Computed values

Crystal, Symmetry, Case, Theory, Remark, Result
"reaction of IrF₆ gas with 3 CH₃CH₂OH gas to form solid iridium, 3 CH₃CHO(g) and 6 HF(g)", -, -, ωB97M(2) with measured sublimation enthalpies, the same calculation in ωB97M-V missed its lab check, "change in enthalpy on reaction, ΔH, at 298 K -4.83 eV"
diamond cubic silicon, No. 227, "H-Pt pair (Hᵢ–Pt_Si), charge +1", DFT (r2SCAN), such values missed their lab check; one k-point can split like atoms by about 0.3 eV; the frozen core may make Si's shifts 10 to 20% too large, "Si 2p XPS binding energy shift from the pristine host (initial-state approximation, one atom 1.9 Å away from the defect center) 0.75 eV; initial-state Si 2p core-level shift (CLS) in binding energy vs. pristine bulk, mean over 2 atoms 2.4 Å from the defect centre 0.71 eV; initial-state Si 2p core-level shift (CLS) in binding energy vs. pristine bulk, mean over 2 atoms 3.2 Å from the defect centre 0.14 eV; initial-state Si 2p core-level shift (CLS) in binding energy vs. pristine bulk, mean over 2 atoms 3.4 Å from the defect centre 0.29 eV; initial-state Si 2p core-level shift (CLS) in binding energy vs. pristine bulk, mean over 2 atoms 3.6 Å from the defect centre 0.37 eV; initial-state Si 2p core-level shift (CLS) in binding energy vs. pristine bulk, mean over 2 atoms 3.8 Å from the defect centre 0.24 eV"
nickel monosilicide (NiSi), No. 62, "MnP-type structure, axes b < a < c, in biaxial tension in (100), equal strains in the plane, free along its normal", DFT (PBEsol), "not well converged with the k-mesh, so an early peak may not be real", average in-plane true stress at 0.8% biaxial strain 2.28 GPa; average in-plane true stress at 2% biaxial strain 5.06 GPa; average in-plane true stress at 4% biaxial strain 9.43 GPa; average in-plane true stress at 5% biaxial strain 11.4 GPa; average in-plane true stress at 6% biaxial strain 12.7 GPa; average in-plane true stress at 6.8% biaxial strain 13.2 GPa
H_Se in free-standing monolayer 1T-HfSe₂, -, -, r2SCAN+rVV10, "a shallow level, mostly set by the cell's size; depends on the cell's size; such values missed their lab check", donor level (0/1+) above Ev 0.76 eV; donor level (0/1+) below Ec 0.19 eV; ε(+1/0) − E_vac -5.14 eV
"scission of a ring bond in cyclo[C(CHC)CHCHCHCH]*, yielding CHCHC(CHC)CHCH*, on Ni(111)", -, -, harmonic transition-state theory on optB88-vdW//rev-vdW-DF2, the same calculation in rev-vdW-DF2 missed its lab check on barriers, lg(k_fwd/s⁻¹) at 200 °C 2.3; lg(k_fwd/s⁻¹) at 300 °C 4.2; lg(k_fwd/s⁻¹) at 400 °C 5.5; log₁₀ of the backward rate constant kb (s⁻¹) at 300 °C 10.7
gas-phase reaction PH2(NEt2) → PH2(NHEt) + C2H4, -, -, ωB97M-V//PBE0-D3(BJ), not checked against measurements, reaction enthalpy ΔHr at T = 298 K 72.6 kJ mol⁻¹; Gibbs free energy of reaction at 298 K and 1 bar 24 kJ mol⁻¹; Gibbs free energy of reaction at 500 K and 1 bar -11 kJ mol⁻¹; Gibbs free energy of reaction at 700 K and 1 bar -44 kJ mol⁻¹
amorphous Ga₂O₃, -, "O atom (bonded to 3 Ga; 2.89 Å from the defect) at an O vacancy holding one H (charge -1; as H on metal; the missing O was bonded to 3 Ga; nearest metals Ga at 1.5 Å, Ga at 1.7 Å, Ga at 2.2 Å, Ga at 2.9 Å and Ga at 3.4 Å)", HSE06 on r2SCAN geometries, "such values missed their lab check; a learned potential made the glass; metals trap two of the electrons, and in HSE06 such forms are almost never as stable as charge +1; includes a lasting rearrangement of the glass", electric quadrupole coupling constant C_Q of the O-17 nucleus 5.03 MHz
electron-attachment-induced fragmentation of vapor-phase GeCl₂(NH₂) into GeCl(NH₂)⁻ and neutral Cl, -, -, ωB97M-V//ωB97X-D3(BJ), not checked against measurements, thermochemical threshold Eth(0 K) 1.38 eV
layered hexagonal (held flat) GaN with Sc on 16.7% of the cation sites, -, "clamped to the wurtzite phase's (0001) plane at -1% biaxial strain, one quasi-random Ga40Sc8N48 cell", DFT (r2SCAN), not checked against measurements, lattice constant a 3.209 Å; unit-cell edge c 5.141 Å
one Pd atom on free-standing pristine monolayer GaS, -, -, rev-vdW-DF2 on r2SCAN+rVV10 geometries, the same calculation in r2SCAN+rVV10 missed its lab check, "adsorption energy at the most stable site, relative to the isolated atom (positive = bound) 2.98 eV; ΔETS for atom permeation, referenced to the gas-phase atom -1.48 eV"
"non-polar orthorhombic (Pbcn) Hf0.5Zr0.5O2 with Sc on 6.25% of the cation sites, compensating vacancies on 1.56% of the O sites and uncompensated vacancies on 1.56% of the O sites", -, "stress-free, one quasi-random Hf15Zr15Sc2O62 cell", DFT (r2SCAN), not checked against measurements; an electronic state is unsure, total energy relative to the ferroelectric orthorhombic phase (Pca21) 80.6 meV per formula unit
zinc blende GaN with Zn on 33.3% of the cation sites and Ta on 16.7% of the cation sites, -, "stress-free, one quasi-random Ga24Zn16Ta8N48 cell", DFT (LDA), not checked against measurements, total energy difference with respect to the wurtzite phase 30.8 meV per formula unit
a-InGaZnO₄ (6.9 OH/nm²), -, "C atom (bonded to 3 H and Si; one of 2 alike) of intact adsorbed SiMe2(NMe2)2, coverage 0.86 per nm²", PBEsol ΔSCF on r2SCAN+rVV10 geometries, "its lab check passed, but had no case like this; one small patch, and a learned potential made the glass; the surface is metastable, as it has a lower form; a bond of the surface opens", C 1s XPS binding energy referred to the vacuum level of the surface before adsorption and calibrated to a single measured peak 289.11 eV
amorphous HfSiO4, -, "reaction Hf-O + H2 → Hf-H + H-O of one molecule with one Hf-O bond, at one 2.24 Å bond picked as typical, with the attacked Hf bonded to 6 O, and the leaving O to 1 Si and 2 Hf at angles of 104° and 127° to the bond, before the molecule comes", r2SCAN+rVV10, a learned potential made the glass, Bader charge on Hf at the site of attack 2.66 e; Bader charge q(O) of the leaving atom -1.51 e
[Ta(O₂)(OH)₃(H₂O)₂] in water, -, "distorted pentagonal bipyramidal, singlet, ligand bound by 2 O; ligand, in any protonation state: peroxide", B3LYP-D4/C-PCM with no outer waters, -, highest harmonic frequency 3827 cm-1
V(NMe2)4 adsorbed on α-cristobalite SiO2(101) with 4.9 single silanols per nm², -, "coverage 0.61 per nm², reacted: VC8H26N4 (with H2 from the surface, on O)", r2SCAN+rVV10, this method missed its lab check; other products may be lower, reactive adsorption energy from the gas (negative if exothermic) -2.08 eV
the aqueous equilibrium [Ga(H2O)6]³⁺ + C6H5N3 ⇌ [Ga(C6H5N3)(H2O)5]³⁺ + H2O, -, "ligand, in any protonation state: benzotriazole", PBE0-D3(BJ)/SMD//B3LYP-D4 with 12 explicit outer waters, the same calculation in ωB97M-V/SMD missed its lab check; the method's mean absolute error on like measurements is 2.2 log units, log₁₀ K_bind (25 °C) -1.3
the reaction Mo(CH2CHCH2)4* → Mo(CH2CHCH2)3* + CH2CHCH2* on Mo(110), -, -, harmonic transition-state theory on RPBE//rev-vdW-DF2, -, "lg(k_fwd/s⁻¹) at 200 °C 7.7; lg(k_fwd/s⁻¹) at 300 °C 8.6; lg(k_fwd/s⁻¹) at 400 °C 9.3; lg(k_rev/s⁻¹) at 300 °C, site-normalised, unit coverages -22.2; log₁₀ of the surface reaction probability per collision from the gas phase at 300 °C -3.2"
amorphous In-Ga mixed oxide with a molar In-to-Ga ratio of 2:1, -, "O atom (bonded to 2 In and 2 Ga; 2.82 Å from the defect) at an O vacancy holding two H (charge 0; as two H on metals; the missing O was bonded to 3 In and 1 Ga; nearest metals Ga at 1.9 Å, In at 2.2 Å, In at 2.3 Å, In at 2.5 Å and In at 3.4 Å)", LAK on r2SCAN geometries, such values missed their lab check; a learned potential made the glass, electric quadrupole coupling constant C_Q of the O-17 nucleus -2.27 MHz
gas-phase dissociative ionization e⁻ + Hf(NH2)3(NMe2) → Hf(NH2)3 + NMe2⁺ + 2 e⁻, -, -, B2GP-PLYP-D3(BJ)//ωB97X-D3(BJ), "not checked against measurements; a ground state's spin is unsure; the ion is taken intact, though it has a lower isomer", thermochemical threshold Eth(0 K) 12.95 eV
monoclinic hafnia, No. 14, "Hf-site La, charge +1, spin 1, about C1 symmetry, nucleus: La with 7 O at 2.31 to 2.42 Å, part of the defect, 2.34 Å from the atom with the most spin", PBEsol on HSE06 geometries, "a lower, rearranged state exists", spin density integrated over the atom's Voronoi cell 0.046 electrons
gaseous CF3OCF3⁻, -, "doublet, in loosely held pieces, anion of: bis(trifluoromethyl) ether", ωB97X-D3(BJ), -, closest C-F distance 1.330 Å; closest C-O distance 1.229 Å
the reaction WO2Cl2* → WOCl2* + O* on Si-terminated tetragonal WSi2(112), -, -, optB88-vdW//rev-vdW-DF2, the same calculation in rev-vdW-DF2 missed its lab check; an earlier saddle may be higher; it probably has a faster way to split, forward activation barrier from the adsorbed reactant 1.03 eV; transition-state energy relative to the gas-phase reactant -1.95 eV
β-Si3N4, P63/m, "Ta on Si's site, net spin 0 μB at charge -1 and 1 μB at charge -2", hybrid DFT (HSE06), the spin is unsure, double acceptor level (2-/1-) above Ev 5.08 eV; double acceptor level (2-/1-) below Ec 0.69 eV